Simulation summary

r²SCAN gives Zn₂GeSiP₄ in I4̄ a shear modulus of 57.4 GPa, a Young's modulus of 142 GPa, a Poisson ratio of 0.23, a density of 3.80 g/cm³, a hydrostatic bulk modulus of 88.9 GPa and a universal anisotropy index of 0.48.
r²SCAN gives Hf₂Cr₃Co in C2/m a shear modulus of 66.3 GPa, a Young's modulus of 167 GPa, a Poisson ratio of 0.26, a density of 10.4 g/cm³, a hydrostatic bulk modulus of 112 GPa and a universal anisotropy index of 0.64.